alpha-Ga2O3 (R-3c), interstitial As, in the growth that favours it most, with chemical potentials relative to the elements of 0 eV for As | r²SCAN with HSE06 band edges (remark: a lower state may be missing; the guest may have taken a host atom's site; an unsure finite-size correction; not checked against measurements) | energy of formation for net charge +5 with the electron chemical potential at the VBM: -8.11 eV
adsorbed CHCF on Ir(111) | detailed balance with unit sticking on r²SCAN+rVV10//rev-vdW-DF2 (remark: the same calculation in rev-vdW-DF2 missed its lab check on binding energies) | log10(k<sub>des</sub>/s⁻¹) at 200 °C: -25.8 | log10(k<sub>des</sub>/s⁻¹) at 300 °C: -18.3 | log10(k<sub>des</sub>/s⁻¹) at 400 °C: -13.0
ZB AsGa, Na at an interstitial site, [defect] = 1×10²⁰ cm⁻³, q = +1, ignoring scattering from mobile carriers | PBEsol (partly with r²SCAN force constants) + T-matrix and Boltzmann transport (remark: the same calculation in r2SCAN missed its lab check on dopants that give free carriers; the defect's scattering is probably a little low) | lattice thermal conductivity κ<sub>L</sub> at 300 K with the defect modeled as a massless force-constant perturbation: 28.0 W/m·K
β-Si3N4 (P63/m), C on Si's site next to Hf on Si's site, charge 0, C1 but nearly Cs symmetry | RPBE at r²SCAN's lattice | shortest C–N bond length at the defect: 1.353 angstrom
SiSiSi adsorbed on Mo(110) | optB88-vdW//rev-vdW-DF2 (remark: the same calculation in rev-vdW-DF2 missed its lab check) | formation energy with SiH<sub>4</sub>(g) and H<sub>2</sub>(g) as reference states: -2.96 eV
BNi<sub>2</sub> (I4/mcm) | PBEsol + Boltzmann transport (remark: the same calculation in r2SCAN missed its lab check) | a-axis phonon-limited resistivity at 373 K: 12.6 μΩ cm | ρ<sub>ph</sub> along the c axis at 373 K: 8.01 μΩ cm | ρ<sub>ph</sub>,avg at 373 K (average over directions): 10.6 μΩ cm
wurtzite CoO(0001) with 5.7 bridging OH per nm² (a model of cobalt's native oxide), reaction [C6H6N]* + Hf(NMe2)4 → NMe2* + [C6H6N]Hf(NMe2)3 (Hf(NMe2)4 = tetrakis(dimethylamido)hafnium) at a full inhibitor layer of aniline (bound by aniline + OH* → C6H6N* + H2O; 3.6 per nm²), less one molecule per cell,, 1.40 nm² cell, gas at 10 Pa | transition-state theory on HSE06-D3(BJ)//r²SCAN+rVV10 (remark: not checked against measurements; in the adsorbed product the ligand only bridges to the surface; with estimated vibrations) | E<sub>a</sub> for desorption of the gaseous product (Arrhenius, 250 °C): 1.28 eV | log10[k<sub>des</sub>(product) (s⁻¹)] at 250 °C: 8.7
ionizing electron–Mo(CO)(PH<sub>3</sub>) collision in the gas phase that yields the Mo(CO) cation, a neutral PH<sub>3</sub> fragment and 2 free electrons | r²SCAN-D4//ωB97X-D3(BJ) (remark: not checked against measurements; a ground state's spin is unsure; the neutral has a lower form) | thermochemical threshold at 0 K: 7.79 eV